Computed values

Crystal, Functional, Remark, Minimum adsorbate–surface Si–Rh distance [Å], Minimum adsorbate–surface H–Rh distance [Å], Si–H bond length in the adsorbate [Å]
SiH2 adsorbed on Rh(211), rev-vdW-DF2, "some starts fell apart, so it may be short-lived", 2.28, 1.70, 1.76